DFT results

According to DFT (r2SCAN), Ge substituting for Sn in Cs2ZnSnTe4 (I-42m) (1 in 4) has a theoretical widest gap in the density of states around EF of 1.135 eV and a theoretical energy gap between occupied and unoccupied states of 1.135 eV.
According to optB88-vdW, CoPd2Ni5 (R3m, rhombohedral) has a density of states within about 0.4 eV of the Fermi energy of 1.423 states/eV per atom, an electron spin polarization in an energy window around EF of -60.55 % and a largest atomic spin magnetic moment of 1.746 μ_B.